VMoN2 in P6_3/mmc, #194, Co atom occupying a vanadium lattice site (Co_V), substitution level 1/8
functional: PBE
density of states N(E) averaged over approximately E_F ± 0.4 eV: 0.423 states/eV per atom
spin polarization near the Fermi level: 3.74 %
net spin magnetic moment per cell: 3.022 μ_B
maximum site-projected spin moment: 1.802 μ_B

orthorhombic NiGe(100) surface, thickness t = 8.0 Å
functional: PBE
work function φ: 4.6 eV

SnGe7 in P3m1, #156, Al atom occupying a Sn lattice site (Al_Sn), substitution level 1/4
functional: PBEsol
lattice parameter along the a axis: 4.061 Å
cell parameter along the c axis: 13.43 Å
average distance from the impurity site to the 4 nearest atoms: 2.460 Å
relative change in mean atomic volume: -1.575 %

HfZrS3Se in P3m1, Te substituting for S (site 3 of 3), 1 in 12
functional: PBE+D3(BJ)
calculated HOMO-LUMO gap: 0.069 eV

GeSi3O8 in P2/m, #10, Bi atom occupying a Si lattice site (Bi_Si) (site 2 of 2), substitution level 1/12
functional: PET-OMat-S (machine-learned potential)
substitution energy: 8.3 eV

ScAuGe(11-20) surface in P6_3mc, #186, thickness t = 4.3 Å
functional: rev-vdW-DF2
density of states N(E) averaged over approximately E_F ± 0.2 eV: 0.489 states/eV per atom

Ge2SSe in P2_1/m, #11, sheet, 1-layer-thick film
functional: HSE06@PBE
conduction band minimum below the vacuum level: 3.1 eV

K3P(0001) surface in P6_3/mmc, #194, thickness t = 9.7 Å
functional: LDA
surface energy per unit area: 0.3 J/m²

CoCu in C2/m
functional: MEAM (force field)
volume: 12 Å³ per atom

C15 LaNi2 in Fd-3m, Pt substituting for Ni, 1 in 16
functional: rev-vdW-DF2
density of states N(E) averaged over approximately E_F ± 0.4 eV: 0.698 states/eV per atom

Zn2GeSiN4 in Pc, #7
functional: PET-MAD-S 1.6 (machine-learned potential)
shear modulus (VRH average): 112.0 GPa
VRH Young's modulus: 281.0 GPa

GeHf2O6 in C222, #21
functional: PBE
electron effective mass m*: 0.64 mₑ